Calculated properties

* Si2CN4(100) (Aea2) covered by RuSi(100) (P213): r²SCAN+rVV10 W_sep 1.62 J m⁻², shortest interatomic distance across the interface 1.83 angstrom, interface dipole -0.48 eV
* LaGaO3/KTaO3, strained to LaGaO3 (001): a dielectric-dependent hybrid + spin-orbit coupling hole barrier from LaGaO3 into KTaO3 0.126 eV, computed bandgap of LaGaO3 5.822 eV, computed bandgap of KTaO3 3.861 eV
* P42/nmc ZrO2(001) on Pnma NiSi(001): r²SCAN+rVV10 (remark: this method missed its lab check) film's out-of-plane static permittivity 18.0
* film of a-Y0.6B0.4O0.91N0.39 on GaN: DFT-r2SCAN (remark: a learned potential made the glass) density of the dielectric 4.136 g/cm3, ε_inf (insulator) 3.778
* film of a-Ta0.6Ti0.4O2.3 on 4H-SiC: r²SCAN with hybrid band edges (remark: a learned potential made the glass; this method failed a lab check: barrier for electrons) conduction band offset (Ta0.6Ti0.4O2.3 relative to 4H-SiC) 0.003 eV
* InSb/In0.6875Al0.3125Sb, strained to InSb (001): HSE06 + spin-orbit coupling electron barrier from InSb into In0.6875Al0.3125Sb 0.316 eV, hole barrier from InSb into In0.6875Al0.3125Sb 0.055 eV, computed bandgap of InSb 0.077 eV, computed bandgap of In0.6875Al0.3125Sb 0.448 eV
* Y0.5Bi0.5LuO3/SrZrO3, strained to Y0.5Bi0.5LuO3 (001): a dielectric-dependent hybrid + spin-orbit coupling hole barrier from Y0.5Bi0.5LuO3 into SrZrO3 1.359 eV, computed bandgap of Y0.5Bi0.5LuO3 4.124 eV, computed bandgap of SrZrO3 5.924 eV
* Ba2TiSi2O8(100) (P4bm) with a LaPd3(111) (Pm-3m) overlayer: r²SCAN+rVV10 with HSE06 band edges (remark: this method failed a lab check: a barrier's change between two metals on one substrate) electron barrier height 1.16 eV, hole barrier height 4.70 eV